With PBEsol ΔSCF on r2SCAN+rVV10 geometries, we obtain for a Cl atom (bonded to Hf; accepting an H bond from O; Cl-Hf 2.43 Å) of intact adsorbed HfCl4 on amorphous InGaZnO4 bearing 6.9 OH groups per square nanometer (coverage 0.86 per nm²) (remark: its lab check passed, but had no case like this; one small patch, and a learned potential made the glass; the surface is metastable, as it has a lower form; a bond of the surface opens) an EB(Cl 2p3/2) (adsorbate-free surface E_vac = 0, calibrated to one experimental line) of 202.45 eV.

With RPBE ΔSCF on r2SCAN+rVV10 geometries, we obtain for a Cl atom (in ClSi; bonded to Si) of reacted SiH3Cl (split into ClSi (on Ru) and 3 × H (on Ru)) on bare Ru(0001) (coverage 0.99 per nm²) (remark: its lab check passed, but had no case like this; other products may be lower) a Cl 2p3/2 BE (vs. EF, one-point calibration to experiment) of 199.16 eV.

Calculations on a Cl atom (in Cl2Si; bonded to Si) of reacted SiH2Cl2 (split into Cl2Si (on Rh) and 2 × H (on Rh)) on Rh(111) (clean surface) (coverage 1.01 per nm²) with PBEsol ΔSCF on r2SCAN+rVV10 geometries (remark: its lab check passed, but had no case like this; other products may be lower) yield a Cl 2p3/2 BE (vs. EF, one-point calibration to experiment) of 198.91 eV.

Calculations on a Cl atom (in ClOS; bonded to S, and to Hf of the surface) of reacted SOCl2 (split into ClOS (on Hf and O) and Cl (on Hf)) on hydroxylated monoclinic HfO2(-111), with 2.3 terminal OH and 2.3 bridging OH per nm² (coverage 0.76 per nm²) with PBEsol ΔSCF on r2SCAN+rVV10 geometries (remark: its lab check passed, but had no case like this; other products may be lower) yield an EB(Cl 2p3/2) (adsorbate-free surface E_vac = 0, calibrated to one experimental line) of 204.22 eV.

Calculations on a Cl atom (in Cl3MoO; bonded to Mo, and to 2 Mo of the surface; one of 2 alike) of the adsorbed product of the step MoOCl4 → MoOCl3* + Cl* on bare Mo(110) (coverage 0.89 per nm²) with r2SCAN ΔSCF on r2SCAN+rVV10 geometries (remark: its lab check passed, but had no case like this; the product may have lower forms) yield a Cl 2p3/2 BE (vs. EF, one-point calibration to experiment) of 199.17 eV.

With PBEsol ΔSCF on r2SCAN+rVV10 geometries, we obtain for a Cl atom (bonded to Si, and to Al of the surface) of intact adsorbed SiMe3Cl on a-Al2O3 (7.2 F/nm²) (coverage 0.90 per nm²) (remark: its lab check passed, but had no case like this; one small patch, and a learned potential made the glass; the surface is metastable, as it has a lower form) an EB(Cl 2p3/2) (adsorbate-free surface E_vac = 0, calibrated to one experimental line) of 206.43 eV.

Calculations on a Cl atom (bonded to Zr; one of 2 alike) of intact adsorbed ZrCl4 on Al(111) (clean surface) (coverage 0.91 per nm²) with PBEsol ΔSCF on r2SCAN+rVV10 geometries (remark: its lab check passed, but had no case like this) yield a Cl 2p3/2 BE (vs. EF, one-point calibration to experiment) of 198.35 eV.

With r2SCAN ΔSCF on r2SCAN+rVV10 geometries, we obtain for a Cl atom (in Cl2Ta; bonded to Ta) of the adsorbed product of the step O-H* + (O)2TaCl3* → (O)3TaCl2* + HCl (earlier: TaCl5 binds at O-H and loses Cl as HCl, then the grafted group loses Cl as HCl to another O-H) on amorphous SiO2 bearing 4.1 OH groups per square nanometer (coverage 0.69 per nm²) (remark: its lab check passed, but had no case like this; one small patch, and a learned potential made the glass; the surface is metastable, as it has a lower form; the product may have lower forms) an EB(Cl 2p3/2) (adsorbate-free surface E_vac = 0, calibrated to one experimental line) of 205.75 eV.

With HSE06 ΔSCF on r2SCAN+rVV10 geometries, we obtain for a Cl atom (bonded to Ta; Cl-Ta 2.25 Å; one of 2 alike) of intact adsorbed TaCl5 on bare Si(100), with buckled dimers (p(2×2)) (coverage 0.85 per nm²) (remark: its lab check passed, but had no case like this; partly dissociated, with a bond stretched by over 18%; at best metastable, as a reacted form is lower; less sure, as electrons probably drifted into a level that the hole pulls down) an EB(Cl 2p3/2) (adsorbate-free surface E_vac = 0, calibrated to one experimental line) of 204.81 eV.

With PBEsol ΔSCF on r2SCAN+rVV10 geometries, we obtain for a Cl atom (in ClMoO2; bonded to Mo) of the adsorbed product of the step O-H* + MoO2Cl2 → O-MoO2Cl* + HCl on hydroxylated β-Ga2O3(010), with 5.8 terminal OH and 5.8 bridging OH per nm² (coverage 0.73 per nm²) (remark: its lab check passed, but had no case like this; the product may have lower forms) an EB(Cl 2p3/2) (adsorbate-free surface E_vac = 0, calibrated to one experimental line) of 204.12 eV.

Calculations on a Cl atom (in Cl3Zr; bonded to Zr) of the adsorbed product of the step N-H* + ZrCl4 → N-ZrCl3* + HCl on β-Si3N4(0001) with 6.0 NH2 and 6.0 NH per nm² (coverage 0.67 per nm²) with HSE06 ΔSCF on r2SCAN+rVV10 geometries (remark: its lab check passed, but had no case like this; the product may have lower forms) yield an EB(Cl 2p3/2) (adsorbate-free surface E_vac = 0, calibrated to one experimental line) of 202.03 eV.

With PBEsol ΔSCF on r2SCAN+rVV10 geometries, we obtain for a Cl atom (bonded to Zr; accepting an H bond from N; one of 4 alike) of intact adsorbed ZrCl4 on AlN(0001) slab with a mixed top termination of 75% Al–NH2 and 25% Al–NH3 (coverage 1.00 per nm²) (remark: its lab check passed, but had no case like this; the slab has an unscreened polarization field; the slab's own field lowers the top's lines by roughly 0.55 eV against the substrate's) an EB(Cl 2p3/2) (adsorbate-free surface E_vac = 0, calibrated to one experimental line) of 201.62 eV.

Calculations on a Cl atom (bonded to Al) of intact adsorbed AlCl3 on clean NiAl(110) (coverage 1.08 per nm²) with r2SCAN ΔSCF on r2SCAN+rVV10 geometries (remark: its lab check passed, but had no case like this) yield a Cl 2p3/2 BE (vs. EF, one-point calibration to experiment) of 198.51 eV.

Calculations on a Cl atom (bonded to Si; one of 3 alike) of intact adsorbed Si2Cl6 on clean MgO(100) (coverage 0.71 per nm²) with HSE06 ΔSCF on r2SCAN+rVV10 geometries (remark: its lab check passed, but had no case like this; a bond of the surface opens) yield an EB(Cl 2p3/2) (adsorbate-free surface E_vac = 0, calibrated to one experimental line) of 204.31 eV.

With PBEsol ΔSCF on r2SCAN+rVV10 geometries, we obtain for a Cl atom (in Cl3MoO; bonded to Mo, and to W of the surface) of the adsorbed product of the step MoOCl4 → MoOCl3* + Cl* on W(110) (clean surface) (coverage 0.88 per nm²) (remark: its lab check passed, but had no case like this; not fully relaxed in its magnetic state; the product may have lower forms) a Cl 2p3/2 BE (vs. EF, one-point calibration to experiment) of 198.77 eV.

Calculations on a Cl atom (in Cl3MoO; bonded to Mo, and to Cu of the surface) of reacted MoOCl4 (split into Cl3MoO (on Cu) and Cl (on Cu)) on Cu(111) (clean surface) (coverage 1.14 per nm²) with PBEsol ΔSCF on r2SCAN+rVV10 geometries (remark: its lab check passed, but had no case like this; other products may be lower) yield a Cl 2p3/2 BE (vs. EF, one-point calibration to experiment) of 198.46 eV.

Calculations on a Cl atom (bonded to Hf, and to Co of the surface; one of 2 alike) of intact adsorbed HfCl4 on Co(0001) (clean surface) (coverage 1.19 per nm²) with PBEsol ΔSCF on r2SCAN+rVV10 geometries (remark: its lab check passed, but had no case like this) yield a Cl 2p3/2 BE (vs. EF, one-point calibration to experiment) of 198.56 eV.

With RPBE ΔSCF on r2SCAN+rVV10 geometries, we obtain for a Cl atom (bonded to Si and Co of the surface; one of 2 alike) of reacted Cl2 (split into 2 × Cl (on Co and Si)) on bare CoSi2(111), ending in a Si-Co-Si trilayer (coverage 0.91 per nm²) (remark: its lab check passed, but had no case like this; other products may be lower) a Cl 2p3/2 BE (vs. EF, one-point calibration to experiment) of 198.76 eV.

Calculations on a Cl atom (in Cl4Ta; bonded to Ta; one of 2 alike) of reacted TaCl5 (split into Cl4Ta (on Al and Ru) and Cl (on Al and Ru)) on clean RuAl(110) (coverage 1.00 per nm²) with PBEsol ΔSCF on r2SCAN+rVV10 geometries (remark: its lab check passed, but had no case like this; other products may be lower) yield a Cl 2p3/2 BE (vs. EF, one-point calibration to experiment) of 198.66 eV.

Calculations on a Cl atom (bonded to Hf, and to Zr of the surface; one of 2 alike) of intact adsorbed HfCl4 on ZrO2(-111) (monoclinic, clean surface) (coverage 0.75 per nm²) with PBEsol ΔSCF on r2SCAN+rVV10 geometries (remark: its lab check passed, but had no case like this; partly dissociated, with a bond stretched by over 18%) yield an EB(Cl 2p3/2) (adsorbate-free surface E_vac = 0, calibrated to one experimental line) of 203.59 eV.

With HSE06 ΔSCF on r2SCAN+rVV10 geometries, we obtain for a Cl atom (in ClMoO2; bonded to Mo) of reacted MoO2Cl2 (split into ClMoO2 (on F, O and Zn) and Cl (on Zn)) on fluorinated wurtzite ZnO(10-10), with 11.9 F per nm² (coverage 0.75 per nm²) (remark: its lab check passed, but had no case like this; the surface is metastable, as it has a lower form; other products may be lower) an EB(Cl 2p3/2) (adsorbate-free surface E_vac = 0, calibrated to one experimental line) of 206.02 eV.